{"formula": "amorphous InGaZnO4 (cooled at 270 K/ps)", "case": "Ga atom (bonded to 4 O at 1.83 to 1.91 Å) (the lower in coupling of 2 such), defect-free, quenched sample 7", "xc": "r²SCAN with semicore states", "remark": "such values missed their lab check; a learned potential made the glass", "⁷¹Ga NMR quadrupolar coupling parameter C_Q [MHz]": 19.8}
{"formula": "amorphous Si3N4 with surface densities of 4.3 NH2 and 4.3 NH per nm²", "case": "Mo(CO)6 adsorbed on a full inhibitor layer of benzotriazole (bound by benzotriazole + NH2* → C6H4N3* + NH3; 3.4 per nm²), supercell area of 1.16 nm²", "xc": "HSE06-D3(BJ)//r²SCAN+rVV10", "remark": "not checked against measurements; one patch of a glass that a learned potential made; the slab has a lower form", "energy change on adsorption of the intact molecule (negative if bound) [eV]": -0.70}